Computed values

With LAK, we obtain for the (100) surface of Rb2AgAuH6 (I4/mmm) (8.7 Å film) (remark: doubtful: it includes the strain energy of another functional's geometry) a surface energy of 0.21 J/m².

Calculations on Nb<sub>2</sub>VAlO<sub>8</sub> (Cm, #8) with mBJ yield a net magnetic moment of 0.17 μB per atom.

Calculations on a neutral vacant selenium site (VSe) (site 5 of 6) in Ga<sub>5</sub>In<sub>3</sub>Se<sub>6</sub>S<sub>2</sub> (Pm, #6) (32-atom supercell, referenced to the pure elements) with HSE06+D3(BJ) (remark: doubtful: it includes the strain energy of another functional's geometry) yield a formation energy of 2.53 eV.

With LDA, we obtain for VCl<sub>3</sub> (vanadium(III) chloride) (P-31m, #162) a net magnetic moment of 0.50 μB per atom.

Calculations on ZnPd<sub>14</sub>Sc (P4/mmm, #123) with PET-OMat-S (machine-learned potential) yield an elastic constant C44 of 69.19 GPa and a Poisson's ratio (Hill average) of 0.370.

With r2SCAN+SOC, we obtain for neutral zinc on the antimony site (ZnSb) (site 2 of 3) in ZnY<sub>2</sub>Sb<sub>4</sub> (P-4m2, #115) (28-atom supercell) a density of states within about 0.4 eV of the Fermi level of 0.284 states/eV per atom.

With LDA, we obtain for a neutral Rh-on-Ge antisite in YRhAl4Ge2 (R-3m) (32-atom cell, from the pure elements) (remark: doubtful: it includes the strain energy of another functional's geometry) a formation energy of 0.41 eV.

With r2SCAN, we obtain for a (001) slab of GaZn<sub>8</sub>Ag<sub>2</sub> (C2/m, #12) (slab thickness = 12.7 Å) a mean distance to the nearest neighbour of 2.624 Å, a distance between the film's outermost nuclei of 11.78 Å and a shortest distance between two atoms of 2.588 Å.

Calculations on a neutral vacant molybdenum site (VMo) (site 1 of 2) in Mo<sub>4</sub>W<sub>3</sub> (I4/mmm, #139) (supercell of 35 atoms, under molybdenum-rich conditions) with MS-PBEl (remark: doubtful: it includes the strain energy of another functional's geometry) yield a formation energy of 3.53 eV.

Calculations on Ga<sub>3</sub>InSe<sub>3</sub>S (Pm, #6) with PET-OMat-S+D3(BJ) (machine-learned potential) (remark: without LO-TO splitting) yield a highest zone-center phonon frequency of 302 cm⁻¹.

With HSE06, we obtain for a (100) slab of PtCa<sub>2</sub>O<sub>4</sub> (Pbam, #55) (slab thickness = 14.3 Å) a mean distance to the nearest neighbour of 2.089 Å, a distance between the film's outermost nuclei of 13.58 Å and a shortest distance between two atoms of 1.971 Å.

With r2SCAN, we obtain for a (110) slab of Nb<sub>4</sub>TaCN<sub>4</sub> (I4mm, #107) (slab thickness = 4.4 Å) a surface energy of 1.34 J/m².

With r2SCAN, we obtain for Ba2TaRuO6 (P4/mmm) a density of states within about 0.4 eV of the Fermi level of 0.157 states/eV per atom, a spin polarisation near the Fermi level of -48.08 % and a largest spin moment on one atom of 0.652 μB.

Calculations on Cd substituting for Rh in CuRhSnSe4 (Imma) (1 in 4) with r2SCAN (remark: doubtful) yield a net spin moment of the cell of 0.464 μB and a largest spin moment on one atom of 0.035 μB.

Calculations on carbon incorporated on the boron sublattice (CB) in Co<sub>3</sub>ZrB<sub>2</sub> (P6/mmm, #191) (1/12 substitution) with r2SCAN yield a substitution energy of 1.15 eV.

With LDA, we obtain for Zn<sub>3</sub>Mn<sub>2</sub>MgSe<sub>6</sub> (P-62m, #189) (remark: doubtful: it includes the strain energy of another functional's geometry) a formation energy of -0.36 eV per atom.

Calculations on a (110) slab of NiMoTiHf (P4mm, #99) (slab thickness = 11.2 Å) with vdW-DF-C09 yield a work function of 3.91 eV.

Calculations on neutral germanium on the carbon site (GeC) in Hf<sub>4</sub>C<sub>2</sub>SiGe (P-6m2, #187) (32-atom supercell) with HSE06 yield a density of states within about 0.4 eV of the Fermi level of 0.300 states/eV per atom.

Calculations on a neutral vacant nickel site (VNi) in Ni<sub>2</sub>H (P-3m1, #164) (27-atom supercell) with r2SCAN+rVV10 yield a density of states within about 0.4 eV of the Fermi level of 0.913 states/eV per atom, a spin polarisation near the Fermi level of -58.25 % and a largest spin moment on one atom of 0.558 μB.

Calculations on V11Co (Immm) with r2SCAN+rVV10 yield a density of states within about 0.4 eV of the Fermi level of 1.219 states/eV per atom.

Calculations on a (110) slab of Al<sub>2</sub>CuPt<sub>2</sub>Ti (P2/m, #10) (slab thickness = 3.8 Å) with PET-OMat-S (machine-learned potential) yield a surface energy of 1.06 J/m².

With r2SCAN+rVV10, we obtain for a neutral vacant cobalt site (VCo) in GaCoRuSi (F-43m, #216) (32-atom supercell) a density of states within about 0.4 eV of the Fermi level of 0.331 states/eV per atom.

With PET-OMat-S (machine-learned potential), we obtain for Hf2InN (R3m) (remark: without LO-TO splitting) a highest zone-center phonon frequency of 503 cm⁻¹.

With PBEsol, we obtain for a neutral vacant lead site (VPb) (site 2 of 2) in Pb<sub>2</sub>FeLiO<sub>6</sub> (R3, #146) (40-atom supercell) a density of states within about 0.4 eV of the Fermi level of 0.219 states/eV per atom, a spin polarisation near the Fermi level of -80.27 %, a net spin moment of the cell of 8.108 μB and a largest spin moment on one atom of 1.693 μB.

Calculations on a (010) slab of cotunnite hafnia (Pnma, #62) (slab thickness = 8.2 Å) with r2SCAN yield an ionization potential of 7.39 eV.

With r2SCAN, we obtain for hafnium incorporated on the zirconium sublattice (HfZr) in Ir<sub>3</sub>ZrB<sub>4</sub> (P6<sub>3</sub>/m, #176) (x_Hf = 25%) a lattice constant a of 7.585 Å, a lattice constant c of 3.522 Å, a mean distance from the doped site to its 18 nearest neighbours of 2.788 Å and a change in volume per atom of -0.222 %.

Calculations on aluminum incorporated on the copper sublattice (AlCu) in ZnCuBa<sub>2</sub>O<sub>4</sub> (P4/mmm, #123) (1/4 substitution) with PBEsol yield a density of states within about 0.4 eV of the Fermi level of 0.148 states/eV per atom.

With PBEsol, we obtain for GaLuO<sub>3</sub> (R-3c, #167) a formation energy of -2.70 eV per atom.

Calculations on CrCdTlCl<sub>6</sub> (P312, #149) with MACE-MPA-0 (machine-learned potential) yield a formation energy of -1.23 eV per atom.

With PBEsol, we obtain for Al<sub>2</sub>CdZnCu<sub>4</sub>Te<sub>8</sub> (Amm2, #38) a formation energy of -0.21 eV per atom.

With HSE06, we obtain for a (110) slab of Cs<sub>3</sub>BAs<sub>2</sub> (C2/c, #15) (slab thickness = 13.5 Å) a surface energy of 0.16 J/m².

Calculations on neutral ruthenium on the tungsten site (RuW) in RuWNbTi (Pmmm, #47) (32-atom supercell, referenced to the pure elements) with LDA (remark: doubtful: it includes the strain energy of another functional's geometry) yield a formation energy of -0.91 eV.